First-principles data

monoclinic Na₂Sr₃I₈ (No. 12)
functional: r2SCAN meta-GGA
density ρ: 3.74 g/cm³
energy relative to competing phases: 22 meV per atom
cohesive energy: 3.14 eV per atom